Computed values

According to r2SCAN, Mn2Ni9Ir (P4/mmm) has a Fermi-level density of states g(E_F) in the presence of SOC of 0.64 per eV per atom and a cohesive energy with SOC of 4.63 eV/atom. According to HSE06, Pt₂SiTi (Cmcm) has a calculated bandgap energy of 0.00 eV.